Computed values

We ran DFT-r2SCAN on a (10-10)-oriented surface of hexagonal Mg6RhBi2 (space group P-62m, No. 189) (thickness t = 21.1 Å) and found that its density of states within about 0.2 eV of the Fermi energy is 0.223 states/eV per atom.

When As incorporated on the Se sublattice (site 2 of 3) in a sheet of Mo2SSe3 (1-in-18 replacement) is calculated with r²SCAN+D3(BJ) (remark: doubtful), the workfunction is 5.89 eV.

When P incorporated on the O sublattice in PtCoO2 delafossite (1-in-14 replacement) is calculated with r²SCAN+rVV10, the density of states within about 0.4 eV of the Fermi energy is 0.348 states/eV per atom.

When the (100) surface of Mo2RuNi (space group I4/mmm) (7.6 Å film) is calculated with DFT (LDA), the workfunction is 4.75 eV.

We ran SG4 on neutral Pd on the Sn site in tetragonal Pd2AgSn (space group P4/mmm, No. 123) (supercell size: 32 atoms, reference: pure elements) (remark: doubtful: it includes the strain energy of another functional's geometry) and found that its formation enthalpy is 0.70 eV.

We ran r²SCAN+D3(BJ)+SOC on hexagonal Zn3S2Te (space group P63mc, No. 186) and found that its electron effective mass is 0.16 m0.

When the (10-10) surface of IrPt2 (space group P-3m1) (16.7 Å film) is calculated with DFT-PBEsol, the calculated E_g is 0.00 eV.

We ran DFT-r2SCAN on a neutral vacancy on the Ti sublattice (site 1 of 2) in monoclinic HfTi2SiO8 (space group P2, No. 3) (24 atoms/cell) and found that its mean radial shift ⟨Δr⟩ of the defect's first neighbours (negative if inward) is 0.119 Å and its maximum host-atom displacement is 0.289 Å.

We ran DFT-r2SCAN on KHg2AlS4 (space group I222) and found that its formation energy per atom is -0.88 eV/atom.

We ran DFT-PBEsol on Li8Be4SnGe3 (space group P-43m) and found that its formation energy per atom is -0.22 eV/atom.

When a (11-20)-oriented surface of rhombohedral BaCaIrGa (space group R3m, No. 160) (thickness t = 8.6 Å) is calculated with DFT-r2SCAN, the surface formation energy is 0.63 J/m2.

We ran DFT-HSE06 on the (0001) surface of RhPd2In6 (space group P-3m1) (10.8 Å film) (remark: doubtful) and found that its density of states within about 0.2 eV of the Fermi energy is 0.389 states/eV per atom.